Computed values

BaTiSb2 [Cmcm, #63] was studied in DFT (LDA) (remark: doubtful: it includes the strain energy of another functional's geometry), where its formation energy equals -0.64 eV per atom.
fcc Ar [Fm-3m] (+1.6% biaxial strain in the (111) plane, other dimensions held) was studied in GLLB-SC, where its mean electron effective mass equals 0.65 electron masses. Measurements on unstrained Ar (solid, Fm-3m) find an electron mass of 0.5 m_e (from Wannier series of Xe impurity, impurity exciton spectra).
Within hybrid DFT (HSE06), Mg5Y3 [I4/mmm, #139] is found to have a formation energy of -0.12 eV per atom.
Within HSEsol, Mg2LaZnSb3 [P63/mmc] is found to have a calculated band gap of 0.72 eV.
NbW2AgAl5 [C2, #5] ((100) plane strained biaxially by +1%) was studied in DFT (r2SCAN), where its longest distance from Ag to its first shell of neighbours equals 3.047 Å and its strain normal to the (100) plane equals -1.048 %.
Within hybrid DFT (HSE06), Ca2ZnSeO6 [R3] (on the lattice of Ca2ZnWO6) is found to have a calculated band gap of 2.75 eV.
ordered In0.25Ga0.75P0.5As0.5 [P3m1, #156] was studied in PBEsol+D3, where its formation energy equals -0.29 eV per atom.
SiS2 [I-42d, #122] (at 6 gigapascals) was studied in TASK, where its mean electron effective mass equals 0.41 electron masses.
Within hybrid DFT (HSE06), Li4SiGeS6 [Cm] (-1.5% biaxial strain in the (001) plane) is found to have a lattice constant a of 6.633 Å, a lattice constant b of 11.27 Å, a lattice constant c of 6.784 Å, a density of 2.308 g/cm³, a mean distance to the nearest neighbour of 2.206 Å and a shortest distance from S to its first shell of neighbours of 2.064 Å.
FeRhCu2 [P4/mmm] was studied in DFT-PBEsol, where its bulk modulus equals 191 GPa.
V9O17 [P-1, #2] ((001) plane strained biaxially by -0.75%) was studied in DFT (r2SCAN) (remark: doubtful: the cells may differ in a second way, such as a distortion that only some of them made, so their differences needn't come from the stated change), where its density of states within about 0.4 eV of the Fermi level equals 0.397 states/eV per atom, its largest spin moment on one atom equals 1.224 μB and its energy relative to the unstrained cell equals 2.187 meV/atom.
Within DFT-PBEsol, a two-dimensional (2D) nanosheet of SnMgSSe (biaxially strained in plane by +0.75%) is found to have a lowest optical phonon at the zone centre (negative if imaginary) of 31.40 cm⁻¹.